Calculated properties

RbAlPH (11-20) (P6_3mc, No. 186) (9.9 Å film) was studied in HSE06 hybrid DFT, where its computed band gap equals 2.4 eV.